Computed values

Im-3m Fe(110) on I-42d AgGaSe2(110)
functional: r2SCAN+rVV10 with HSE06 band edges
remark: this method failed a lab check: a barrier's change between two metals on one substrate
n-SBH: -0.13 eV
p-SBH: 1.52 eV

interface between Sb(0001) and BeAl<sub>2</sub>O<sub>4</sub>(101)
functional: r2SCAN+rVV10 with HSE06 band edges
n-SBH: 5.24 eV

cubic GaN(110) covered by cubic ThTe(110)
functional: r2SCAN+rVV10 with HSE06 band edges
remark: this method failed a lab check: a barrier's change between two metals on one substrate
n-SBH: 0.44 eV
p-SBH: 2.57 eV

Im-3m Nb(110) on Pnma LaInO3(100)
functional: r2SCAN+rVV10 with HSE06 band edges
remark: this method failed a lab check: a barrier's change between two metals on one substrate
n-SBH: 0.20 eV
p-SBH: 4.15 eV

cubic Cs<sub>2</sub>ZrCl<sub>6</sub>(110) covered by orthorhombic LaRh(010)
functional: r2SCAN+rVV10 with HSE06 band edges
remark: this method failed a lab check: a barrier's change between two metals on one substrate
n-SBH: 0.40 eV
p-SBH: 4.53 eV

P6/mmm La10Si8O3(10-10) on C2/c SrGa4O7(100)
functional: r2SCAN+rVV10 with HSE06 band edges
remark: this method failed a lab check: a barrier's change between two metals on one substrate
n-SBH: 0.56 eV
p-SBH: 3.81 eV

interface between Zr<sub>5</sub>Si<sub>3</sub> and SiGe(110)
functional: r2SCAN with HSE06 band edges
n-SBH: 0.62 eV
p-SBH: 0.42 eV

interface between PtGa<sub>2</sub> and 4H-SiC(0001)
functional: r2SCAN with HSE06 band edges
remark: this method failed its lab check
n-SBH: 1.59 eV
p-SBH: 1.55 eV